Q: What does r2SCAN+rVV10//rev-vdW-DF2 give for the elementary step COH* → CO* + H* at the Al/Ru-terminated (110) surface of RuAl (remark: not checked against measurements; the slab's lower magnetic state isn't used)?
A: The reaction energy E<sub>rxn</sub>, non-interacting separate adsorbates is -1.10 eV.

Task: estimate the optB88-vdW//rev-vdW-DF2 result for the reaction Pt(CH3)3(Cp)* + O* → Pt(CH3)3* + cyclo[CH(O)CHCHCHCH]* on Pt(111) (remark: this method puts whole depositions too far uphill).
Answer: reaction energy E<sub>rxn</sub>, non-interacting separate adsorbates -2.21 eV

Task: estimate the RPBE//r2SCAN+rVV10 result for the reaction WCl4* → WCl3* + Cl* (further dissociation; following WCl5 → WCl4* + Cl*; the grafted W is bonded to four Ta of the surface) on Ta(110) clean surface (periodic surface cell, 1.23 nm²) (remark: not checked against measurements; the starting surface has a lower form).
Answer: reaction energy to the product, at the best site found -0.63 eV

Task: estimate the rev-vdW-DF2 result for the reaction AlH(N(CH3)3)* → AlH* + N(CH3)3* on Al/Cu-terminated η2-CuAl(001) (axes b < c < a) (remark: this method puts whole depositions too far uphill).
Answer: reaction energy E<sub>rxn</sub>, non-interacting separate adsorbates -0.16 eV

Task: estimate the optB88-vdW//rev-vdW-DF2 result for the reaction Al(C2H5)F* → Al(C2H5)* + F* on Al-terminated D023-ZrAl3(110) (remark: this method puts whole depositions too far uphill).
Answer: reaction energy E<sub>rxn</sub>, non-interacting separate adsorbates 0.20 eV

Q: What does PBE0-D3(BJ) on r2SCAN+rVV10 geometries give for the reaction Ta-N + HBr → Ta-Br + H-N of one molecule with one Ta-N bond in Ta<sub>3</sub>N<sub>5</sub> glass (for one 1.93 Å Ta–N bond chosen for its low-energy transition state, attacked Ta coordinated by 6 N, leaving N by 2 Ta, Ta–N–Ta angle 145°) (remark: the same calculation in r2SCAN+rVV10 missed its lab check on reaction energies; a learned potential made the glass; other bonds change too; the search is unsure in glasses with a metal; the molecule falls apart with no barrier; the attacked bond doesn't fully break)?
A: The energy of reaction from the separated gas molecule and glass, negative when energetically favored is -0.41 eV.

Task: estimate the RPBE//rev-vdW-DF2 result for the reaction Ti(CH3)Cl3* + H* → Ti(CH3)Cl2* + HCl* on Si-terminated C49-TiSi2(021) (axes a < c < b) (remark: this method puts whole depositions too far uphill; an adsorbed state has a lower form, perhaps behind a barrier; the surface itself rearranges).
Answer: reaction energy E<sub>rxn</sub>, non-interacting separate adsorbates 0.84 eV

Task: estimate the optB88-vdW//rev-vdW-DF2 result for CH<sub>3</sub>CCHC* → CH<sub>2</sub>CCHC* + H* on Rh(100) (remark: not checked against measurements).
Answer: reaction energy E<sub>rxn</sub>, non-interacting separate adsorbates -0.06 eV

Q: What does optB88-vdW//rev-vdW-DF2 give for SiBrCl<sub>3</sub>* → SiCl<sub>3</sub>* + Br* on Si-terminated HfSi(210) (b < c < a) (remark: not checked against measurements)?
A: The reaction energy E<sub>rxn</sub>, non-interacting separate adsorbates is -2.26 eV.

Task: estimate the RPBE//r2SCAN+rVV10 result for the reaction CH3* + H* → CH4(g) (recombinative desorption) at two bonded surface atoms (Ga-CH3 and As-H) on (110)-oriented GaAs with an otherwise clean surface and −3.0% in-plane biaxial strain (periodic surface cell, 1.27 nm²) (remark: not checked against measurements).
Answer: E<sub>rxn</sub> to fully separated products -0.79 eV, ΔE(ads. products), pre-desorption reaction energy -0.65 eV and energy required to desorb the gaseous product -0.14 eV

Q: What does r2SCAN+rVV10//rev-vdW-DF2 give for the reaction Ir(C2H4)2(acac)* → Ir(CH3C(O)CHC(CH2)O)(C2H4)2* + H* on Ir(100) (acac: acetylacetonate) (remark: this method puts whole depositions too far uphill; a bond is so stretched that an adsorbate may be little more than its pieces)?
A: The reaction energy E<sub>rxn</sub>, non-interacting separate adsorbates is -1.00 eV.

Q: What does optB88-vdW//rev-vdW-DF2 give for the reaction Si(CH3)2(OCH(CH2N(CH3)2)(CH3))* → Si(CH3)(OCH(CH2N(CH3)2)(CH3))* + CH3* on Ni(111) (remark: not checked against measurements)?
A: The reaction energy E<sub>rxn</sub>, non-interacting separate adsorbates is 0.02 eV.

Q: What does optB88-vdW//rev-vdW-DF2 give for the reaction Hf(CpH)(NH2)* → Hf(CpH)* + NH2* on Hf/N-terminated HfN(100) (remark: this method puts whole depositions too far uphill)?
A: The reaction energy E<sub>rxn</sub>, non-interacting separate adsorbates is 1.04 eV.

Q: What does optB88-vdW//rev-vdW-DF2 give for the formation of Al* and Cl* from AlCl* on a NiAl(100) slab with Al termination (remark: this method puts whole depositions too far uphill)?
A: The reaction energy E<sub>rxn</sub>, non-interacting separate adsorbates is -0.29 eV.

Q: What does HSE06-D3(BJ)//r2SCAN+rVV10 with a ωB97M-V cluster correction give for the reaction O-Y(MeCp)2* + H2O → O-Y(MeCp)(OH)* + MeCpH (co-reactant's ligand exchange; following O-H* + Y(MeCp)3 → O-Y(MeCp)2* + MeCpH; the grafted Y is bonded to one O and one OH of the surface) on hydroxylated α-cristobalite SiO<sub>2</sub>(101) (single silanols, 4.9 OH/nm²) (slab area 1.63 nm² per cell) (remark: not checked against measurements)?
A: The reaction energy from separated reactants to separated products is 0.81 eV, the energy change on going from infinitely separated reactants to surface-bound products, before any desorb is -0.37 eV and the ΔE<sub>des</sub> (gaseous product) is 1.18 eV.

Q: What does r2SCAN+rVV10//rev-vdW-DF2 give for SiHI<sub>2</sub>* dissociation into SiI<sub>2</sub>* and H* on Si-terminated Mo<sub>3</sub>Si(110) with 5.9 preadsorbed O atoms per nm² (cell cross-section 1.35 nm^2) (remark: not checked against measurements; the layer rearranges into a higher form than its reference, and a lower one may exist; an adsorbed state may be short-lived)?
A: The reaction energy E<sub>rxn</sub>, non-interacting separate adsorbates is 0.60 eV.

Task: estimate the rev-vdW-DF2 result for the reaction MoH2Cp2* + H* → MoH2(Cp)* + CpH* on Mo(110) (remark: this method puts whole depositions too far uphill; an adsorbate's ring lies on the surface, and has nearly left its metal).
Answer: reaction energy E<sub>rxn</sub>, non-interacting separate adsorbates 0.37 eV

Q: What does rev-vdW-DF2 give for the decomposition of surface-bound SiH<sub>4</sub> to surface-bound SiH<sub>3</sub> and H on Ru(10-15) with 5.9 coadsorbed Si atoms per nm² (cell cross-section 1.35 nm^2) (remark: not checked against measurements; it may split as it lands)?
A: The reaction energy E<sub>rxn</sub>, non-interacting separate adsorbates is -1.10 eV.

Task: estimate the RPBE//r2SCAN+rVV10 result for the etch step *GaCl + Cl2(g) → *GaCl-Cl + Cl (on 1 N), where Cl is shared with Ga (Cl2 splitting its Cl-Cl bond; once the site has reacted with 1 Cl2) on clean GaN(10-10) surface (0.99 nm^2 surface supercell) (remark: not checked against measurements; other bonds change too; the product is barely a minimum; the product isn't quite the equation's).
Answer: ΔE from the separated reactants to the product -1.37 eV

Q: What does r2SCAN on r2SCAN+rVV10 geometries give for the reaction C=C + HCl → C(Cl)-CH of one molecule with one C=C bond in hydrogenated amorphous carbon with 36 atomic percent hydrogen (simulated as C<sub>96</sub>H<sub>54</sub>) (at a representative double bond, C=C length 1.32 Å, attacked atom bonded to 3 C, far-end C bonded to 3 C making 116° and 126° with the bond) (remark: the same calculation in r2SCAN+rVV10 missed its lab check on reaction energies; the glass is a bond-switching model)?
A: The energy of reaction from the separated gas molecule and glass, negative when energetically favored is 1.93 eV.

Q: What does RPBE//rev-vdW-DF2 give for the AlHI<sub>2</sub>* → AlI<sub>2</sub>* + H* step on the (101) face of Al/Cu-terminated θ-CuAl<sub>2</sub> (remark: this method puts whole depositions too far uphill)?
A: The reaction energy E<sub>rxn</sub>, non-interacting separate adsorbates is -0.23 eV.

Q: What does RPBE//rev-vdW-DF2 give for the surface reaction SiH<sub>2</sub>Cl<sub>2</sub>* → SiH<sub>2</sub>Cl* + Cl* over Si-terminated NbSi<sub>2</sub>(10-12) with a preadsorbed Cl density of 9.1 per nm² (cell cross-section 1.53 nm^2) (remark: not checked against measurements; the surface itself rearranges; the layer rearranges into a lower form than its reference; an adsorbed state may be short-lived; it may split as it lands; the layer rearranges into a higher form than its reference, and a lower one may exist; the layer has a lower arrangement that the search missed; the search may have missed a lower arrangement of the layer; may include a further rebuilding of the surface)?
A: The reaction energy E<sub>rxn</sub>, non-interacting separate adsorbates is 0.75 eV.

Q: What does r2SCAN+rVV10//rev-vdW-DF2 give for HI(ads) + O(ads) → OH(ads) + I(ads) on Si-terminated Mo<sub>5</sub>Si<sub>3</sub>(110) (remark: not checked against measurements)?
A: The reaction energy E<sub>rxn</sub>, non-interacting separate adsorbates is -1.34 eV.

Task: estimate the optB88-vdW//rev-vdW-DF2 result for the reaction Al(CH3)3* → Al(CH3)2* + CH3* on Al-terminated γ-TiAl(110) precovered with 4.4 N(CH3)2 per nm² (cell cross-section 1.37 nm^2) (remark: this method puts whole depositions too far uphill; an adsorbed state may be short-lived; it may split as it lands; the layer rearranges into a higher form than its reference, and a lower one may exist).
Answer: reaction energy E<sub>rxn</sub>, non-interacting separate adsorbates 0.05 eV

Q: What does rev-vdW-DF2 on r2SCAN+rVV10 geometries give for the reaction Si-C + HCl → Si-Cl + H-C of one molecule with one Si-C bond in silicon oxycarbide (amorphous, 9 at% C, 0 at% H, model formula Si<sub>42</sub>C<sub>10</sub>O<sub>64</sub>) (at one 1.88 Å Si–C bond picked for a low product, with the attacked Si bonded to 3 O and 1 C, and the leaving C to 4 Si at 108°, 110° and 128° to the bond) (remark: the same calculation in r2SCAN+rVV10 missed its lab check on reaction energies; the glass is a bond-switching model)?
A: The energy of reaction from the separated gas molecule and glass, negative when energetically favored is -1.69 eV.

Task: estimate the r2SCAN+rVV10//rev-vdW-DF2 result for formation of cyclo[CCCCCHCH]* and H* from cyclo[CCCCHCHCH]* on the Ti<sub>5</sub>Si<sub>3</sub>(0001) facet with Si/Ti termination (remark: not checked against measurements; run without spin, with rev-vdW-DF2's change with spin added; the program warned about an electronic state).
Answer: reaction energy E<sub>rxn</sub>, non-interacting separate adsorbates 0.27 eV

Q: What does r2SCAN on r2SCAN+rVV10 geometries give for the reaction Mg-O + HF → Mg-F + H-O of one molecule with one Mg-O bond in MgAl<sub>2</sub>O<sub>4</sub> glass (at a representative 2.2 Å Mg–O bond, with the attacked Mg coordinated by 5 O, and the leaving O by 2 Al and 2 Mg at 90°, 95° and 106° to that bond) (remark: the same calculation in r2SCAN+rVV10 missed its lab check on reaction energies; a learned potential made the glass; other bonds change too; the search is unsure in glasses with a metal; the molecule falls apart with no barrier)?
A: The energy of reaction from the separated gas molecule and glass, negative when energetically favored is -0.71 eV.

Task: estimate the rev-vdW-DF2 result for SiH<sub>2</sub>Cl<sub>2</sub>* → SiH<sub>2</sub>Cl* + Cl* on W-precovered, Si-terminated tetragonal WSi<sub>2</sub>(112) (18.5 W/nm²) (cell cross-section 1.24 nm^2) (remark: not checked against measurements; the surface itself rearranges; an adsorbed state may be short-lived; it may split as it lands; the layer is metastable).
Answer: reaction energy E<sub>rxn</sub>, non-interacting separate adsorbates -1.18 eV

Q: What does RPBE//r2SCAN+rVV10 give for the reaction SiH2(g) → SiH2* (addition to dangling bonds; the Si atom bridges the two sites) at two bonded surface atoms (bare C and bare C) on (110) surface of diamond covered with hydrogen except at the reaction site (periodic surface cell, 1.07 nm²) (remark: not checked against measurements; a structure isn't fully relaxed)?
A: The ΔE<sub>rxn</sub> from the separated reactants to the product is -2.40 eV.

Q: What does r2SCAN on r2SCAN+rVV10 geometries give for the reaction Hf-O + NH3 → Hf-NH2 + H-O of one molecule with one Hf-O bond in La<sub>2</sub>Hf<sub>2</sub>O<sub>7</sub> glass (minimum over the sampled bonds of this type) (remark: the same calculation in r2SCAN+rVV10 missed its lab check on reaction energies; a learned potential made the glass; the search is unsure in glasses with a metal; the attacked bond doesn't fully break)?
A: The energy of reaction from the separated gas molecule and glass, negative when energetically favored is 0.31 eV.

Q: What does r2SCAN+rVV10 give for the ligand transfer F* + SiCl4 → Cl* + SiFCl3, which hands Cl to a top Al atom (originally bonded to 3 O and 3 F; already with 2 Cl in place of as many F) on surface-fluorinated α-Al<sub>2</sub>O<sub>3</sub>(0001), 15.3 F nm⁻² (1.37 nm^2 surface supercell) (remark: not checked against measurements; a surface atom is also pulled from its site)?
A: The E(adsorbed products) − E(separated reactants) is 1.31 eV.

Q: What does RPBE//r2SCAN+rVV10 give for the reaction NMe2* → MeN=CH2* + H* (ligand's decomposition on a metal; following HNMe2 → NMe2* + H) on W(110) clean surface (periodic surface cell, 1.13 nm²) (remark: not checked against measurements)?
A: The ΔE<sub>rxn</sub> is -0.72 eV and the reaction energy to the product, at the best site found is -0.82 eV.